Au2PdNa6 [Immm] by PBE => enthalpy of formation -0.2 eV atom⁻¹
MoCrO4 [P1] by r2SCAN+U => enthalpy of formation -2.1 eV atom⁻¹